Computed values

* IrAl (CsCl prototype), Σ5 (310)[001] symmetric tilt GB, S on Al site, one solute per 0.85 nm² of boundary area: RPBE (remark: not checked against measurements; the solute relaxes over 1 Å off that site) min E_seg vs. substitutional solute in bulk IrAl (E_seg < 0: segregation favored) -2.31 eV